DFT results

With DFT (LDA), we obtain for dual cation-doped m-HfO2 (P21/c) with Y on 12.5% and Ge on 6.25% of cation sites and charge-compensating vacancies on 3.12% of O sites (cell and ions relaxed to zero stress, single Hf26Y4Ge2O62 SQS cell) (remark: not checked against measurements) a smallest of the three pseudocubic lattice parameters of 5.100 Å, a middle pseudocubic lattice parameter of 5.139 Å and a length of the longest pseudocubic cell edge of 5.216 Å.

Calculations on the (30-32)[1-210] symmetric tilt grain boundary in hcp Ru with RPBE (remark: the same calculation in r2SCAN missed its lab check) yield an interfacial energy of the grain boundary of 1.530 J m-2.

Calculations on a C atom (in C2H5S; bonded to 3 H and C) of the adsorbed product of the step EtSH → SEt* + H* (EtSH dissociates at a bond to H) on bare Cu(111) (coverage 1.14 per nm²) with r2SCAN on r2SCAN+rVV10 geometries (remark: the product may have lower forms) yield an atoms-in-molecules (AIM) charge on C in the ground state of 0.01 e, a Q_Bader of C (final state, incl. core-hole charge) of -1.09 e and an increase in the adsorbate's Bader electron population with the core hole (an overestimate of the charge transfer) of 0.44.

Calculations on a defect pair of a C vacancy defect and O on the C site (Vac_C–O_C) in 4H-SiC (P6_3mc, no. 186) (4H polytype, charge +1, spin 1/2, on the hexagonal site of C and the quasi-cubic site of C, about Cs symmetry, nucleus: Si with 3 C at 1.87 to 1.91 Å and 1 Si at 2.62 Å, with the most spin, mean of 2 alike) with DFT-HSE06 yield a Voronoi spin population of the atom of 0.229 electrons, a local s-channel spin population (PAW-sphere projection) of 0.025 electrons, a p-orbital spin population in the atom's PAW sphere of 0.088 electrons and a d-projected spin magnetization within the atom's PAW sphere of 0.006 electrons.

Calculations on the gas-phase reaction AsH2(NEt2) → AsH + HNEt2 with ωB97M-V//PBE0-D3(BJ) (remark: not checked against measurements; the products need a change of spin) yield a ΔH‡_298K for a single step of 173.2 kJ mol⁻¹, a ΔG‡ (298 K, 1 bar), one step of 174 kJ mol⁻¹, a ΔG‡ (500 K, 1 bar), one step of 174 kJ mol⁻¹ and a ΔG‡ (700 K, 1 bar), one step of 175 kJ mol⁻¹.

Calculations on bulk GaAs (F-43m) in which 3.12% of the arsenic sites are occupied by selenium (impurity density 6.9×10²⁰ cm⁻³) (neutral dopants in a periodic supercell, undoped r2SCAN lattice parameters, without SOC) with DFT-r2SCAN (remark: not checked against measurements) yield a number of conduction-band electrons per donor of 1.

With rev-vdW-DF2//r2SCAN+rVV10, we obtain for the reaction O-SiHMe(OEt)* + H2O → O-SiHMe(OH)* + EtOH (co-reactant's ligand exchange; following O-H* + SiHMe(OEt)2 → O-SiHMe(OEt)* + EtOH; the grafted Si is bonded to one O of the surface) on amorphous SiO2 with 4.1 OH per nm² (1.45 nm² cell) (remark: not checked against measurements; one patch of a glass that a learned potential made) an E_ads before reaction (negative = bound) of -0.45 eV, a reaction energy from separated reactants to separated products of 0.27 eV, a ΔE_rxn from the separated reactants to the separated products, at the most favourable site found of 0.21 eV, a ΔE_rxn from the separated reactants to the adsorbed products, prior to desorption of -0.15 eV and an energy needed to release the adsorbed product into the gas phase of 0.42 eV.

With DFT-r2SCAN, we obtain for the Ti-O pair (Ti on Ir's site and O off-centre on a vacant Ir site) in Ir (Fm-3m, no. 225) (108-site cell, d_pair = 1.87 Å, site-to-site distance 2.72 Å, 2 host neighbors in common, CN(O–Ir) = 2) (remark: this method missed its lab check on indium's pairs in Cu and Ag; may include binding to the vacancy beside O; the interaction reaches far, so further shells and periodic images may matter) a binding energy (positive for attraction) of 0.824 eV.

Calculations on an O atom (bonded to 2 Ga and 1 Zn at 1.81 to 1.93 Å) in amorphous phase of In-Ga-Zn-O with 2:2:1 cation stoichiometry (quenched, defect-free, sample ID 1) with LAK on r2SCAN geometries (remark: such values missed their lab check; a learned potential made the glass) yield a C_Q(¹⁷O) of 5.36 MHz.

Calculations on loss of one Cl atom from adsorbed SiBr2Cl to the surface, forming SiBr2* and Cl*, on Si-terminated TiSi2 (C54) (111) with rev-vdW-DF2 yield a r(Cl···Si) of the scissile bond in the transition structure of 2.80 Å, a TS imaginary mode frequency with a frozen slab (absolute value) of 66 cm-1, a Bader charge on the adsorbate in the transition state (net) of -0.81 e and a ZPE difference between transition state and initial state of -0.01 eV.

Calculations on the reaction Co(acac)* → Co* + acac* on Co(0001) (acac: acetylacetonate) with harmonic transition-state theory on RPBE//rev-vdW-DF2 (remark: the saddle has no imaginary mode on a rigid slab) yield a log10(kf/s⁻¹) at 200 °C of 5.3, a log10(kf/s⁻¹) at 300 °C of 6.4, a log10(kf/s⁻¹) at 400 °C of 7.3 and a log10 of the reverse rate coefficient in s⁻¹ per surface site at 300 °C, for unit coverages of the reacting species of 8.0.

Calculations on a Ga atom (bonded to 4 O at 1.81 to 1.86 Å) in low-density non-crystalline InGaZnO4 (mass density 5.24 g/cm³) (quenched, defect-free, sample ID 4) with HSE06 on r2SCAN geometries (remark: such values missed their lab check; a learned potential made the glass) yield a ⁷¹Ga quadrupolar coupling constant C_Q of 16.5 MHz.

Calculations on the reaction In (adatom) + Al (top layer) → In (top layer) + Al (adatom) (incorporation of an adatom) on AlAs(110) clean surface (surface supercell of 1.36 nm²) with RPBE//r2SCAN+rVV10 (remark: not checked against measurements) yield an incorporation energy ΔE (exothermic negative) of 1.04 eV.

With scalar-relativistic CCSD(T), we obtain for an isolated pair of neutral Ar and Zn atoms (lowest electronic state found, head-on collision, by centre-of-mass energy) (remark: not checked against measurements) an internuclear separation at closest approach for E = 1000 eV of 0.508 Å and an internuclear separation at closest approach for E = 3000 eV of 0.337 Å.

With r2SCAN+rVV10, we obtain for an O atom (bonded to C, and to Ru of the surface; O-C 1.24 Å, O-surface Ru 2.17 Å; one of 3 alike) of intact adsorbed W(CO)6 on pristine RuAl(110) (areal coverage of 1.00 per square nanometer) (remark: at best metastable, as a reacted form is lower) a Δz above the uppermost heavy atom of the adsorbate-free surface of 2.1 Å.

Calculations on a Ga atom (neighbours O at 1.89, 1.92, 2.04 and 2.05 Å; H at 1.62 Å; nearest metal Ga at 3.09 Å; 1.62 Å from the defect) at an O vacancy holding one H (charge +1; as H on metal; the missing O was bonded to 1 In and 2 Ga; nearest metals Ga at 1.8 Å, In at 2.2 Å, Ga at 2.3 Å, Ga at 3.4 Å and Ga at 3.7 Å) in amorphous In-Ga oxide (In:Ga = 1:5) with HSE06 on r2SCAN geometries (remark: such values missed their lab check; a learned potential made the glass) yield a ⁷¹Ga quadrupolar coupling constant C_Q of 17.5 MHz and an EFG asymmetry parameter η of 0.73.

With transition-state theory with Eckart tunneling on r2SCAN-D4//ωB97X-D3(BJ), we obtain for the gas-phase reaction MoOCl4 + SiH(OSiH3)3 → MoH(OSi(OSiH3)3)Cl4 (second reactant: a molecular model of a hydride; surface modeled: silica) (remark: not checked against measurements) a log10 of the bimolecular rate constant in cm³/(molecule·s) at 100 °C (high-pressure limit) of -29.0, a log10 of the bimolecular rate constant in cm³/(molecule·s) at 200 °C (high-pressure limit) of -26.3, a log10 of the bimolecular rate constant in cm³/(molecule·s) at 300 °C (high-pressure limit) of -24.5 and a log10 of the bimolecular rate constant in cm³/(molecule·s) at 400 °C (high-pressure limit) of -23.2.

Calculations on the reaction Ca* + F* + HCl(g) → CaCl* + HF(g) at a top Ca atom (originally bonded to 7 F) on CaF2 (111) (cell area 1.52 nm²) with HSE06-D3(BJ)//r2SCAN+rVV10 (remark: not checked against measurements) yield a ΔE_rxn for the ligand-uptake step of -0.33 eV.

Calculations on a Zn atom (bonded to 5 O; 2.52 Å from the defect) at interstitial H (charge +1; as a hydroxyl; nearest metals Ga at 2.4 Å, Zn at 2.5 Å, Zn at 2.8 Å, Zn at 2.9 Å and Zn at 2.9 Å) in amorphous phase of In-Ga-Zn-O with 1:3:2 cation stoichiometry with DFT-r2SCAN (remark: not checked against measurements; a learned potential made the glass; without the cell's charged background, about 0.2 eV higher per unit of positive charge; with the core hole its sign may differ) yield an initial-state zinc 1s core-electron binding energy minus its mean value in the film without defects of 0.20 eV and an initial-state Zn 1s core-level binding energy shift relative to the same atom in the defect-free structure of -0.02 eV.

Calculations on gaseous ReCl3 (name: rhenium trichloride) with ωB97M-V//ωB97X-D3(BJ) (remark: not checked against measurements; a ground state's spin is unsure; the ion may have a lower form) yield an EA_adiab of 2.51 eV and an anion vertical detachment energy of 3.09 eV.

With PBEsol ΔSCF on r2SCAN geometries, we obtain for Si on Hf's site next to a vacancy of O in HfZrO4 (Pc) (polar orthorhombic phase, Hf and Zr in alternate (001) planes, charge 0, on the O site with 2 Hf at 2.04 to 2.13 Å and 1 Zr at 2.17 Å, atom: Si with 3 O at 1.69 to 1.84 Å and 1 Hf at 2.92 Å, part of the defect) (remark: such values missed their lab check; the frozen core may make Si's shifts 10 to 20% too large) a Si 2p binding energy minus that of silicon substituting for hafnium in charge state 0 of -1.29 eV.

With DFT-PBEsol, we obtain for randomly placed P atoms on Si sites in MoSi2 (molybdenum silicide) (I4/mmm, no. 139) (Si-site fraction 9%, overall site fraction 5.8/100) a theoretical density of 6.38 g/cc and a (V − V_perfect)/V_perfect at equal number of lattice sites (uncertainty ≥ 0.5 pp) of -0.2 %.

Calculations on the aqueous conversion of [Co(CH2N5)2(H2O)4] (octahedral, quartet, ligand bound by 2 ring N) to [Co(CH2N5)2(H2O)3] (trigonal bipyramidal, quartet, ligand bound by 2 ring N) (balanced by liquid water; ligand, in any protonation state: 5-aminotetrazolate) with PBE0-D3(BJ)/SMD//B3LYP-D4 with no outer waters (remark: not checked against measurements) yield a standard Gibbs energy change at 25 °C of 8.2 kJ mol⁻¹.

With PBEsol on rescaled r2SCAN geometries, we obtain for C migration by the interstitial mechanism in Rh (Fm-3m) (remark: the same calculation in r2SCAN missed its lab check on diffusivities) a migration barrier for 3D diffusion without ZPE correction of 1.85 eV and a 3D diffusion barrier with r2SCAN zero-point correction of 1.84 eV.

With DFT-HSE06, we obtain for H on O's site in α-TeO2 (P41212) (remark: this method missed its lab check) an upper limit of the stable charge-state range of 1 e and a minimum stable charge state of -1 e.

Calculations on gaseous MoCl3 with ωB97M-V//ωB97X-D3(BJ) yield a ground-state spin degeneracy 2S+1 of 4.

With HSE06 on r2SCAN geometries, we obtain for an In atom (bonded to 6 O; 2.21 Å from the defect) at an O vacancy (charge +2; the missing O was bonded to 4 In; nearest metals In at 2.1 Å, In at 2.2 Å, In at 2.3 Å, In at 2.3 Å and In at 3.4 Å) in amorphous ternary oxide containing indium and zinc in a mole ratio of 5 to 1 (remark: such values missed their lab check, which had only other elements; a learned potential made the glass; includes a lasting rearrangement of the glass) a ¹¹⁵In nuclear quadrupole coupling constant (C_Q) of 181 MHz.

Calculations on the dissociation of adsorbed SiH2F into adsorbed SiHF and H on Mo(110) with rev-vdW-DF2 yield a r(Si···H) of the scissile bond in the transition structure of 1.86 Å, a TS imaginary mode frequency with a frozen slab (absolute value) of 373 cm-1, a Bader charge on the adsorbate in the transition state (net) of -0.63 e and a ZPE difference between transition state and initial state of -0.03 eV.

With PBEsol on HSE06 geometries, we obtain for N on the O site (N_O) in cubic Y2O3 (charge +3, spin 1, about C1 symmetry, nucleus: Y with 5 O at 2.15 to 2.38 Å and 1 N at 2.45 Å, 2.45 Å from the atom with the most spin) (remark: this charge is never the stable one; the isotropic part lacks core polarization) a ⁸⁹Y Fermi contact coupling a_iso of 2.57 MHz and an anisotropic ⁸⁹Y hyperfine parameter b (A∥ = a + 2b) of -2.44 MHz.

Calculations on gaseous CH2I2 (name: diiodomethane) with binary-encounter-Bethe (BEB) theory on Hartree-Fock orbitals with an ωB97M-V threshold (remark: not checked against measurements) yield a total cross section for ionization by electron impact at 10 eV of 0.175 Å², a total cross section for ionization by electron impact at 12 eV of 1.57 Å², a total cross section for ionization by electron impact at 15 eV of 3.87 Å², a total cross section for ionization by electron impact at 20 eV of 7.10 Å², a total cross section for ionization by electron impact at 30 eV of 10.8 Å² and a total cross section for ionization by electron impact at 50 eV of 13.0 Å².

Calculations on a surface O atom (bonded to Zr, and to Hf of the adsorbate; accepting an H bond from O; 0.4 Å above the adsorbate-free surface's top heavy atom) beside the adsorbed product of the step O-H* + Hf(NMe2)4 → O-Hf(NMe2)3* + HNMe2 on hydroxylated (-111) face of monoclinic-phase ZrO2 bearing 4.5 bridging OH groups per square nanometer (areal coverage of 0.75 per square nanometer) with HSE06 ΔSCF on r2SCAN+rVV10 geometries (remark: its lab check passed, but had no case like this; the product may have lower forms) yield an O 1s core ionization energy (relative to the vacuum level of the surface with no adsorbate, calibrated using one experimental peak) of 534.42 eV and a ΔBE(O 1s) vs. the substrate peak of -0.22 eV.

Calculations on F on the O site (F_O) in monoclinic HfO2 (O site with 3 Hf ligands, mean bond length 2.08 Å, net spin moment 0 μB when the charge is +1 and 1 μB when it is 0) with DD-r2SCAN (remark: from an extrapolated curve; such barriers missed their lab check, and real ones can be far lower) yield a classical barrier for electron capture at charge state +1 (configuration-coordinate diagram) of 0.04 eV and a Marcus barrier for electron capture in charge state +1 of 0.06 eV.